When the reaction O-H* + MoO2Cl2 → O-MoOCl2(OH)* on a-InGaZnO4 (6.9 OH/nm²) (1.16 nm² cell) is calculated with rev-vdW-DF2//r2SCAN+rVV10 (remark: r2SCAN+rVV10 missed its lab check on barriers; a lower path may exist; one patch of a glass that a learned potential made; the adsorbed molecule has a nearly broken bond; the slab has a lower form), the transition-state energy relative to the adsorbed state is 0.72 eV.